formula; case; functional; quadrupolar coupling constant χ of oxygen-17 [MHz]; integrated spin magnetization in the atom's Voronoi volume [electrons]
sapphire (aluminum oxide); scandium substituting for aluminum, charge -1, spin 1/2, about C1 symmetry, nucleus: O with 3 Al at 1.81 to 1.95 Å and 1 Sc at 2.19 Å, 2.19 Å from the atom with the most spin, the 3rd highest in isotropic coupling's size of 3 such; r2SCAN on HSE06 geometries; 2.77; 0.017
monoclinic zirconium dioxide; tantalum-hafnium pair (Ta_Zr–Hf_Zr), charge 0, spin 1/2, about C1 symmetry, nucleus: O with 1 Ta at 2.12 Å, 1 Hf at 2.16 Å and 2 Zr at 2.26 to 2.28 Å, 2.12 Å from the atom with the most spin; r2SCAN on HSE06 geometries; 1.12; 0.028
m-hafnia; nitrogen-zirconium pair (N_i–Zr_Hf), charge +2, spin 1/2, about C1 symmetry, nucleus: O with 1 N at 1.35 Å and 3 Hf at 2.21 to 2.43 Å, 1.35 Å from the atom with the most spin; r2SCAN on HSE06 geometries; -11.4; 0.139